{"compound": "gaseous WF2", "system": "name: tungsten difluoride", "method": "ωB97M-V//ωB97X-D3(BJ)", "remark": "a ground state's spin is unsure", "W 6s character of the vertically ionized orbital [%]": 68, "W 5d character of the vertically ionized orbital [%]": 31, "RMS radius of the orbital vacated by vertical ionization [Å]": 1.6}